Sr₅As₃ (P6₃/mcm, No. 193), Zr_Sr (14-fold site), 1 in 30 by HISS -> density of electronic states g(E) within roughly 0.4 eV on either side of the Fermi level 0.234 states/eV per atom
Zr4PtSi (P4/mcc), neutral Pt interstitial, 24-atom cell by HSE -> density of electronic states g(E) within roughly 0.4 eV on either side of the Fermi level 0.685 states/eV per atom
FeSi-type PdAl, Ir_Al, 1 in 16 by GGA-PBEsol -> density of electronic states g(E) within roughly 0.4 eV on either side of the Fermi level 0.375 states/eV per atom
Ba₂ZrCrO₆ (Fm3̄m, No. 225), In_Cr, 1 in 4 by GGA-PBEsol -> density of electronic states g(E) within roughly 0.4 eV on either side of the Fermi level 0.264 states/eV per atom, degree of spin polarisation around EF 99.75 %, net spin magnetisation per cell 5 μ_B, highest spin moment of any atom 1.465 μ_B
WAl3 (Pmm2), Mn substituting for W, 1 in 8 by r²SCAN -> density of electronic states g(E) within roughly 0.4 eV on either side of the Fermi level 0.317 states/eV per atom, degree of spin polarisation around EF -11.42 %, net spin magnetisation per cell 2.751 μ_B, highest spin moment of any atom 3.175 μ_B
BiCo₂F₉ (P321, No. 150) by r2SCAN+rVV10 (remark: not the ground state; doubtful: the cell's symmetry or starting geometry may have kept it from a lower structure) -> density of electronic states g(E) within roughly 0.4 eV on either side of the Fermi level 0.392 states/eV per atom, degree of spin polarisation around EF -93.48 %
La5Ti2O12 (C2/m), neutral La vacancy (site 2 of 3), 38-atom cell by GGA-PBEsol -> density of electronic states g(E) within roughly 0.4 eV on either side of the Fermi level 0.897 states/eV per atom
Hf₃NbN₄ (R3̄m, No. 166), Ta_Nb, 1 in 4 by r²SCAN -> density of electronic states g(E) within roughly 0.4 eV on either side of the Fermi level 0.313 states/eV per atom